DFT results

P substituting for Ru at the RuAl(110)/N-terminated TiN(111) coincidence interface, one impurity atom per 1.64 nm², near-coincidence match of 13:21 surface cells, in-plane rotation 11.3°, misfit accommodated by straining TiN 1.7% and -1.2% by r²SCAN (remark: not checked against measurements; an idealized interface, with no sites tried inside the TiN) -> minimum segregation energy over all sites, relative to a substitutional site in bulk RuAl (negative if bound) -1.28 eV